First-principles data

Cl/Au(111) with 3.4 Cl atoms nm⁻² adsorbed on the originally clean surface, 0.87 nm² cell by r2SCAN+rVV10 (remark: from a provisional projection) => average Cl-Au ICOHP for added Cl at an fcc hollow site bonded to 3 Au -0.94 eV, mean ICOBI per Cl–Au bond for Cl adsorbed in an fcc hollow and coordinated to 3 Au 0.16